Simulation summary

Within r²SCAN+rVV10, trigonal Cs2SnSb2S6 (P-3) is found to have a volume of 30.1 Å³/atom.
Within r2SCAN, orthorhombic ordered Hf0.25Zr0.75 (Pmm2) is found to have a volume of 23.2 Å³/atom.
Within r2SCAN, tetragonal Y5NiIr4 (P4/mmm) is found to have a width of the photon-energy range with hyperbolic dispersion of 0.00 eV and an absorptive part ε_2 of the interband dielectric function averaged from 800 to 2500 nm of 45.
monoclinic NiZrSe2 (P2/m) was studied in r2SCAN, where its C44 equals 50.6 GPa, its C55 equals 29.8 GPa, its C66 equals 42.5 GPa, its C15 equals 3.2 GPa, its C25 equals 13.2 GPa and its C35 equals -11.4 GPa.